Computed values

substitutionally Mo-doped MgZnO₂ (Pmc21, 12.5% of Mg sites, 2.6×10²¹ cm⁻³) (ordered alloy, periodic array of neutral dopants, at the undoped r2SCAN lattice, site symmetry 1, no spin-orbit coupling) was studied in LAK on r2SCAN geometries (remark: not checked against measurements; the host is distorted throughout the cell; another form is close in energy, and other methods may prefer it), where its mean energy of the majority-spin Mo d level in the conduction band (above the valence band edge) equals 4.42 eV, its bottom of the majority-spin Mo d level in the conduction band (above the valence band edge) equals 3.71 eV, its top of the majority-spin Mo d level in the conduction band (above the valence band edge) equals 6.07 eV, its filling of the majority-spin Mo d level in the conduction band equals 0.0 % and its share on Mo of the majority-spin Mo d level in the conduction band equals 58 %.